Calculated properties

formula & case & method & theoretical VBM–CBM gap [eV] \\
\hline
rock-salt LiH & +1.6% [111] uniaxial strain & GW (G₀W₀@LDA) & 4.6 \\